the reaction MoCp2* + H* → Mo(Cp)* + CpH* on Mo(321) was studied in harmonic transition-state theory on rev-vdW-DF2 (remark: this method missed its lab check on barriers; the saddle is only one stage's, and another may be higher; the barrier may be far too high, as the path may not begin at the reactant's lowest pose; DFT didn't follow the whole path; the saddle is mainly another motion than the bond's breaking), where its 200 °C forward rate constant per site at unit coverages, log10(k/s⁻¹) equals -2.4, its 300 °C forward rate constant per site at unit coverages, log10(k/s⁻¹) equals 0.2, its 400 °C forward rate constant per site at unit coverages, log10(k/s⁻¹) equals 2.1 and its log10 of the reverse rate constant in s⁻¹ at 300 °C, per site at unit coverages equals 5.9.
a freestanding (110)-oriented tetragonal HfO₂ (P42/nmc) thin film with a thickness of 5 cation layers (indexed on a 3.6 × 3.6 × 5.2 Å cell, bare, held to its symmetry) was studied in r²SCAN+rVV10 (remark: not checked against measurements; keeps its phase only while its symmetry is held), where its CN_eff (cation layer 1 from the surface, two-face average) equals 5.0, its CN_eff (cation layer 2 from the surface, two-face average) equals 6.4 and its CN_eff (cation layer 3 from the surface, two-face average) equals 6.3.
One H2 molecule in amorphous phase of MgSiO₃ (at one cell's lowest site, centred 2.43 Å from the nearest atom of the undisturbed glass, closest contact H to O 2.19 Å) was studied in PBE0-D3(BJ) on r²SCAN+rVV10 geometries (remark: not checked against measurements; a learned potential made the glass), where its binding energy of the dissolved species in the host (free gas as zero, negative if bound) equals -0.18 eV.
Within r²SCAN-D4//ωB97X-D3(BJ), the gas-phase dissociative ionization e⁻ + SnMe3F → SnMe2F⁺ + CH3 + 2 e⁻ (remark: not checked against measurements) is found to have a minimum energy thermochemically required for the reaction at 0 K of 9.81 eV.
surface decomposition of SiClI* to SiCl* + I* on the Si termination of tetragonal-phase MoSi₂(112) was studied in harmonic transition-state theory on optB88-vdW//rev-vdW-DF2 (remark: the same calculation in rev-vdW-DF2 missed its lab check on barriers), where its decadic logarithm of the forward rate coefficient in s⁻¹ at 200 °C equals 11.5, its decadic logarithm of the forward rate coefficient in s⁻¹ at 300 °C equals 11.6 and its decadic logarithm of the forward rate coefficient in s⁻¹ at 400 °C equals 11.7.
The gold interstitial in cubic yttrium oxide (Ia-3) was studied in r²SCAN with HSE06 band edges (remark: a lower state may be missing; the carriers may be the host's own; an unsure finite-size correction), where its zero-phonon transition energy for electron capture by the q = +3 defect equals 4.46 eV, its relaxation energy for electron capture in charge state +3 equals 1.42 eV, its average phonon energy ⟨ħω⟩ for electron trapping at a defect of charge +3 equals 64 meV, its lower bound on the Huang–Rhys factor S for electron capture in charge state +3 equals 22.3, its configuration-coordinate crossing-point barrier for electron capture by the +3 charge state equals 1.61 eV and its PL band width W(300 K) for electron capture by the +3 state equals 0.77 eV.
wz-GaN with a cation-site Lu concentration of 16.7% ((0001) film at -1% biaxial strain, one quasi-random Ga40Lu8N48 cell, single domain) was studied in r²SCAN+rVV10, where its clamped-ion piezoelectric coefficient e33 equals -0.90 C m⁻², its ionic contribution to the piezoelectric coefficient e33 equals 1.93 C m⁻² and its elastic constant C33 without internal-strain relaxation equals 414 GPa.
A C atom (bonded to 4 Si at 1.75 to 1.93 Å; 1.7 Å from the defect's centre; 2.3 Å into the 4H-SiC from the interface) at a Si dangling bond (backed by three C) (charge +1; 1.1 Å into the 4H-SiC from the interface) in a stack of SiO₂/4H-SiC(11-20) was studied in PBEsol ΔSCF on HSE06 geometries (remark: atoms' shifts narrowly missed their lab check; one small model of the interface), where its ΔEB(C 1s) relative to the same atom in the defect-free system equals 1.06 eV, its initial-state part of the defect-induced C 1s BE shift (same atom, with vs. without the defect) equals 1.18 eV and its final-state contribution to the C 1s core-level shift relative to the same atom without the defect equals -0.12 eV.
Si-H cleavage by HF₂⁻(aq) in Si(OH)₃-H (3 further explicit waters, etchant at 1 mol/L, associative path) was studied in ωB97M-V/SMD//B3LYP-D4 (remark: this method missed its lab check), where its electronic energy of the entrance-channel complex relative to the separated-reactant asymptote equals -57.6 kJ/mol, its ΔE_elec of TS1 (Si–F formation, H transfer) vs. separated reactants equals -21.0 kJ/mol, its electronic energy ΔE of the addition intermediate referenced to the free reactants equals -42.7 kJ/mol, its ΔE‡_elec (separated reactants → TS2, Si–H bond rupture with H transfer) equals -4.9 kJ/mol and its relative electronic energy of the product complex (separated reactants set to zero) equals -130.9 kJ/mol.
Within r²SCAN (VASP), interstitial Na at the I3 (T2) stacking fault on (0001) in silicon (P6₃/mmc) (charge +1, relative to its lowest site in the bulk) (remark: not checked against measurements) is found to have a site energy ΔE for 6-fold Si coordination, 0.0 Å from the central plane of the planar defect of 0.010 eV, a site energy ΔE for 4-fold Si coordination, 2.8 Å from the central plane of the planar defect of 0.715 eV, a site energy ΔE for 4-fold Si coordination, 3.5 Å from the central plane of the planar defect of 0.715 eV and a site energy ΔE for 6-fold Si coordination, 15.8 Å from the central plane of the planar defect of 0.000 eV.
H abstraction from NH₃* forming NH₂* and H* on Ru(0001) functionalized with 1.9 acac per nm² (1.59 nm² cell, acac: acetylacetonate) was studied in rev-vdW-DF2 (remark: this method missed its lab check on clean surfaces' barriers; the barrier may be too high, as the path starts above the reactants' lowest state), where its energy barrier for the surface reaction from the adsorbed initial state equals 1.76 eV and its reverse activation barrier from the separately adsorbed products equals 1.46 eV.
the formation of [SnF₄(H₂O)₂] and H₂O from [SnF₃(OH)(H₂O)₂] and HF in aqueous solution was studied in DLPNO-CCSD(T)/CBS//B3LYP-D4 plus ωB97M-V/SMD solvation with no outer waters (remark: not checked against measurements, and ωB97M-V/SMD's mean absolute error on binding constants is 8.1 log units), where its decadic logarithm of Keq at 25 °C equals 5.5.